Q: What does RPBE give for a near-interface Si dangling bond with one Ge and two Si back-bonds at SiO2-covered Si0.5Ge0.5(001) strained to Si (0.8 Å into the Si0.5Ge0.5 from interface 2, total charge 0, reaction: Si• + H2O → Si-OH + H) (remark: one path at one site in one model; the released atom ends up bonded, not free; not checked against measurements)?
A: The ΔEIS vs. DB⁰ + H2O(g) is 0.69 eV, the ETS − E(DB⁰) − E(H2O, gas) is 1.74 eV and the final-state energy, EFS, with the bare neutral dangling bond and H2O in the gas phase as the energy zero is 0.14 eV.

Q: What does HISS give for a near-interface Si dangling bond with three C back-bonds at nitrided SiO2 on polar-face 4H-SiC (0.7 Å into the 4H-SiC from interface 1, the Si face, (0001), of 4H-SiC against nitrided SiO2, total charge 0, reaction: Si• + H2O → Si-OH + H) (remark: one path at one site in one model; the bonds that change differ from those named; not checked against measurements)?
A: The ΔEIS vs. DB⁰ + H2O(g) is 0.01 eV, the ETS − E(DB⁰) − E(H2O, gas) is 1.09 eV and the final-state energy, EFS, with the bare neutral dangling bond and H2O in the gas phase as the energy zero is -0.02 eV.

Q: What does r2SCAN+rVV10 give for an As dangling bond with one As, one Ga and one In back-bond near the Al2O3/As-terminated In0.5Ga0.5As(001) interface (1.4 Å into the In0.5Ga0.5As from interface 2, the lower As-terminated (001) face of In0.5Ga0.5As against Al2O3, total charge 0, reaction: among the atoms of As• + H2O, a step that breaks O-H and forms As-H) (remark: one path at one site in one model; the reactants have a lower arrangement; not checked against measurements)?
A: The ΔEIS vs. DB⁰ + H2O(g) is -1.16 eV.

Q: What does r2SCAN meta-GGA give for a Ge dangling bond with mixed back-bonding (two Si, one Ge) near SiO2-covered relaxed Si0.25Ge0.75(001) (1.4 Å into the Si0.25Ge0.75 from interface 1, total charge 0, reaction: Ge• + H2O → Ge-OH + H) (remark: one path at one site in one model; the released atom ends up bonded, not free; not checked against measurements)?
A: The ΔEIS vs. DB⁰ + H2O(g) is -0.07 eV, the ETS − E(DB⁰) − E(H2O, gas) is 1.39 eV and the final-state energy, EFS, with the bare neutral dangling bond and H2O in the gas phase as the energy zero is 0.43 eV.

Q: What does r2SCAN meta-GGA give for trivalent Si center back-bonded to two Si atoms and one O atom near the Si(001)/Al2O3 interface (0.6 Å into the Si from interface 2, the lower (001) face of Si against Al2O3, total charge 0, reaction: Si• + H2O → Si-OH + H) (remark: one path at one site in one model; the released atom ends up bonded, not free; not checked against measurements)?
A: The ΔEIS vs. DB⁰ + H2O(g) is -1.10 eV.

Task: estimate the HSE06 hybrid DFT result for a Si dangling bond (backed by two Ge and one O) near the interface of HfO2/SiO2 on Si0.75Ge0.25(001) strained to Si (0.4 Å into the Si0.75Ge0.25 from interface 4, the lower (001) face of Si0.75Ge0.25 against SiO2, total charge 0, reaction: Si• + H2O → Si-OH + H) (remark: one path at one site in one model; the molecule starts bonded to another atom; the released atom ends up bonded, not free; not checked against measurements).
Answer: ΔEIS vs. DB⁰ + H2O(g) -1.16 eV

Task: estimate the LC-ωPBE result for a Si dangling bond (backed by two Si and one O) near the interface of SiO2 on Si0.75Ge0.25(001) strained to Si (0.7 Å into the Si0.75Ge0.25 from interface 2, total charge 0, reaction: Si• + H2O → Si-OH + H) (remark: one path at one site in one model; the released atom ends up bonded, not free; an end point may not be fully relaxed; the path dips below its start; not checked against measurements).
Answer: ΔEIS vs. DB⁰ + H2O(g) 1.03 eV

Q: What does r2SCAN+rVV10 give for a Si dangling bond (backed by three Si) near the interface of HfO2/SiO2 on Si(001) (0.6 Å into the Si from interface 4, the lower (001) face of Si against SiO2, total charge 0, reaction: Si• + H2O → Si-OH + H) (remark: one path at one site in one model; the released atom ends up bonded, not free; not checked against measurements)?
A: The ΔEIS vs. DB⁰ + H2O(g) is -0.30 eV, the ETS − E(DB⁰) − E(H2O, gas) is 0.84 eV and the final-state energy, EFS, with the bare neutral dangling bond and H2O in the gas phase as the energy zero is -0.04 eV.